Computed values

## Ti2PdZn (P4/mmm)
rev-vdW-DF2 results
remark: doubtful: it includes the strain energy of another functional's geometry
E_form: -0.34 eV per atom

## Al5P3As2 (R3m)
PBE results
effective mass of electrons: 0.33 m0

## Ca2AgZn (Amm2), (010) surface, 6.1 Å film
PBEsol results
mean density of states in a window of roughly ±0.2 eV centred on EF: 0.887 states/eV per atom

## PbSiGe2 (R3m), (11-20) surface, 4.2 Å film
PBE+D3(BJ) results
electron affinity (EA): 4.24 eV

## niobium, (111) surface, 3.8 Å film
PBE results
remark: doubtful: it includes the strain energy of another functional's geometry
surface energy per unit area: 2.47 J/m^2
expt.: Nb (Im-3m): mean surface energy = 2.1 J/m² (high temperature, near melting point)

## SrSc2HfGe2 (I4mm), (100) surface, 8.5 Å film
PBE results
mean distance to the closest neighbouring atom: 2.821 angstrom
geometric slab thickness excluding atomic radii: 7.620 angstrom
minimum nearest-neighbour distance: 2.704 angstrom

## Sr2SnBiP2 (P4mm), (110) surface, 12.6 Å film
PBE results
mean distance to the closest neighbouring atom: 2.703 angstrom
geometric slab thickness excluding atomic radii: 9.634 angstrom
minimum nearest-neighbour distance: 2.482 angstrom

## HfZr2TiN4 (P4/mmm)
PET-OMat-S (machine-learned potential) results
average volume per atom: 11.5 Å³/atom

## C54 titanium disilicide, (001) surface, 6.4 Å film
AM05 results
remark: doubtful: it includes the strain energy of another functional's geometry
surface energy per unit area: 2.23 J/m^2

## Cs3Rb3Au2Ge8 (Pmm2)
PW91 results
effective mass of electrons: 0.55 m0

## FeTeSe (Pmn21)
PBE results
calculated widest DOS gap near the Fermi level EF: 0.223 eV
calculated energy gap between occupied and unoccupied states: 0.223 eV

## KLaTi2O6 (I-42m)
LDA results
effective mass of electrons: 0.92 m0